Si_{Sb}–V_{Sb} in zinc-blende GaSb (charge +2, atom: Si with 4 Ga at 2.39 to 2.46 Å, part of the defect) was studied in PBEsol ΔSCF on r²SCAN geometries (remark: such values missed their lab check; one k-point can split like atoms by about 0.3 eV; the frozen core may make Si's shifts 10 to 20% too large), where its core-level Si 2p binding-energy shift (relative to Si on Sb's site at charge -1) equals 0.60 eV.